r²SCAN predicts that the (041) face of WMo$_{2}$B$_{2}$ in Cmmm, No. 65 has a work function of 4.81 eV.
HSE predicts that CaV$_{6}$Re$_{4}$O$_{24}$ in R$\bar{3}$, No. 148 has a calculated minimum direct band gap of 1.93 eV, a mass per unit volume of 4.54 g/cm^3 and an energy relative to the most stable decomposition products of 64 meV/atom.
r²SCAN+rVV10 gives La$_{3}$AlO in Pm$\bar{3}$m, No. 221 an atomic volume of 25.3 Å^3/atom.
r²SCAN+U predicts that Li$_{2}$CuVO$_{4}$ in Imma, No. 74 has a shear modulus of 51 GPa and a Young modulus of 134 GPa.
r²SCAN gives the (01$\bar{1}$) face of NaMoSi$_{2}$O$_{6}$ in P$\bar{1}$, No. 2 (remark: perhaps lowered by a distortion) a specific surface energy of 1.23 J/m².
r²SCAN gives Ti$_{2}$TcO$_{6}$ in P2$_{1}$/c, No. 14 an E$_{form}$ of -2.77 eV per atom.
r²SCAN gives CaIr$_{2}$O$_{5}$ in P2/m, No. 10 a mass per unit volume of 9.15 g/cm^3, an energy relative to the most stable decomposition products of 54 meV/atom, a cohesive energy (E$_{coh}$) of 5.31 eV per atom and a D(E$_{F}$) of 0.36 per eV per atom.
r²SCAN gives Rb$_{2}$SrBeH$_{6}$ in Pmc2$_{1}$, No. 26 an E$_{form}$ of -0.39 eV per atom.
r²SCAN predicts that Ba2OsO3N in Immm has an E$_{form}$ of -1.87 eV per atom.
As measured, AgF (Fm-3m) has a density of 7.076 g/cm³ (rock salt (B1)) and a cohesive energy of 136 kcal/mol (six-coordinate structure). r²SCAN gives rock-salt AgF in Fm-3m a mass per unit volume of 7.07 g/cm^3, a cohesive energy (E$_{coh}$) of 3.01 eV per atom and a D(E$_{F}$) of 0.055 per eV per atom.
r²SCAN gives Cd2BeO3 in C2/c a calculated bandgap energy of 1.31 eV.
r²SCAN gives the (041) surface of Th2BC in Cmcm a specific surface energy of 1.14 J/m².
r²SCAN predicts that SrCrO$_{2}$ in Cmcm, No. 63 has a mass per unit volume of 4.89 g/cm^3, an energy relative to the most stable decomposition products of 72 meV/atom and a cohesive energy (E$_{coh}$) of 5.23 eV per atom.
r²SCAN predicts that the (210) face of SrLa$_{5}$Ni$_{2}$N$_{6}$ in P4/nmm, No. 129 has a specific surface energy of 0.97 J/m².
r²SCAN+U+rVV10 gives YCoTiI$_{7}$ in C2, No. 5 an atomic volume of 42.2 Å^3/atom.
r²SCAN predicts that Tl$_{3}$PbNi$_{4}$O$_{14}$ in R$\bar{3}$m, No. 166 has an E$_{form}$ of -0.88 eV per atom.
r²SCAN predicts that V$_{2}$FeIr in P$\bar{4}$m2, No. 115 has a mass per unit volume of 10.99 g/cm^3, an energy relative to the most stable decomposition products of 48 meV/atom, a cohesive energy (E$_{coh}$) of 5.67 eV per atom and a D(E$_{F}$) of 0.53 per eV per atom.
r²SCAN predicts that Ti$_{4}$MoNi$_{3}$ in P4/mmm, No. 123 has a shear modulus of 59.4 GPa and a Young modulus of 160 GPa.
r²SCAN predicts that Mn4RhSiB2 in I4/mcm has a mass per unit volume of 6.90 g/cm^3, an energy relative to the most stable decomposition products of 120 meV/atom, a cohesive energy (E$_{coh}$) of 4.82 eV per atom and a D(E$_{F}$) of 0.37 per eV per atom.
r²SCAN+rVV10 predicts that K8Ti9Te18 in Cm has an E$_{form}$ of -1.02 eV per atom.
r²SCAN gives Y$_{2}$Co$_{2}$Pd in I4/mmm, No. 139 a largest atom-resolved magnetic moment of 1.77 Bohr magnetons, a μ_0M_s of 0.00 T, a magnitude of the spin polarization at the Fermi level of 0.00 % and a FM stabilisation energy against the most favourable competing order of -4 meV per magnetic atom.
revTPSS gives Ti$_{5}$BAs$_{3}$ in P6$_{3}$/mcm, No. 193 an atomic volume of 14.0 Å^3/atom.
r²SCAN gives Ce$_{3}$EuErN$_{5}$ in R3m, No. 160 an atomic volume of 15.9 Å^3/atom.
HSE predicts that Zn$_{4}$P$_{2}$S in P4$_{2}$/nmc, No. 137 has a calculated bandgap energy of 1.81 eV.